With revPBE, we obtain for PdNi2 (P-3m1, #164) an energy of formation of 0.07 eV per atom.

Calculations on Pb2SnTiO6 (P4/mmm, #123) with DFT-PBEsol (remark: doubtful: it includes the strain energy of another functional's geometry) yield an energy of formation of -1.87 eV per atom.

With DFT (r2SCAN), we obtain for ZrAg (R-3m, #166) an energy of formation of 0.13 eV per atom.

Calculations on HfZr3S8 (Pmm2, #25) with revPBE (remark: doubtful: it includes the strain energy of another functional's geometry) yield an energy of formation of -1.23 eV per atom.

Calculations on scandium aluminate (C2/c, #15) with DFT (r2SCAN) yield an energy of formation of -3.48 eV per atom.

Calculations on In4Se3S (P3m1, #156) with r2SCAN+D4 yield an energy of formation of -0.68 eV per atom.

Calculations on Ge3Si5 (P3m1, #156) with DFT-PBEsol yield an energy of formation of 0.03 eV per atom.

With DFT-PBE, we obtain for Mg3ZnSe4 (Cmmm, #65) an energy of formation of -1.00 eV per atom.